Compound  Symmetry  Case  Method  Remark  Result
BaPdCl₄(010) surface  Pbcn  d_slab = 18.6 Å  TM  -  E_vac − E_VBM 5.6 eV
Mn₂Zr₂CGe₂(100) surface  I4/mmm  d_slab = 3.8 Å  DFT-PBEsol  -  average DOS within approximately ±0.2 eV of the Fermi level 1.020 states/eV per atom; spin polarisation near the Fermi level -41.48 %; largest single-site spin moment (m_max) 2.404 Bohr magnetons
MnFe₃(110) surface  P4/mmm  d_slab = 5.9 Å  DFT-PBEsol  doubtful  work function 4.9 eV
Al2O3  Pbcn  Te substituting for Al, 12.5% Te  DFT-HSE06  doubtful  largest single-site spin moment (m_max) 0.210 Bohr magnetons
Ag₂CO₃  P2₁/m  Ir_Ag, substituted fraction x = 1/12  optB88-vdW  doubtful: it includes the strain energy of another functional's geometry  ΔE_sub 2.8 eV
Rh2Ga2Ge  P-3m1  -  AM05  -  average DOS within approximately ±0.2 eV of the Fermi level 0.530 states/eV per atom
Cd₄Zn₂Se₅Te  Cm  -  DFT-r2SCAN  -  electron band mass 0.10 m₀
ordered Cd₀.₅Zn₀.₅Te  I4̄2d  -  Stillinger-Weber (force field)  -  bulk modulus K 48 GPa
ScCu₅Sn₂  P4/mmm  -  DFT-r2SCAN  -  average DOS within approximately ±0.4 eV of the Fermi level 0.317 states/eV per atom
SrAg₂InGa  Imm2  Ag_In⁰, cell size N_atoms = 25  DFT-r2SCAN  -  mean outward NN displacement Δr around the defect -0.068 angstrom; largest displacement magnitude among host-lattice atoms 0.119 angstrom
Ba₅AuAg₄  P4/mmm  -  DFT-PBEsol  -  lowest zone-center optical phonon frequency (negative if imaginary) 23.08 cm^-1
Mg₂Ga  P31c  -  vdW-DF-cx  -  average DOS within approximately ±0.4 eV of the Fermi level 0.328 states/eV per atom